Computed values

ωB97X-D3(BJ) predicts that gaseous HOCO (name: hydroxyformyl radical) has an ω_harm (mode 1 of 6, numbered by increasing wavenumber) of 586 cm-1, an ω_harm (mode 2 of 6, numbered by increasing wavenumber) of 607 cm-1, an ω_harm (mode 3 of 6, numbered by increasing wavenumber) of 1098 cm-1, an ω_harm (mode 4 of 6, numbered by increasing wavenumber) of 1310 cm-1, an ω_harm (mode 5 of 6, numbered by increasing wavenumber) of 1898 cm-1 and an ω_harm (mode 6 of 6, numbered by increasing wavenumber) of 3671 cm-1.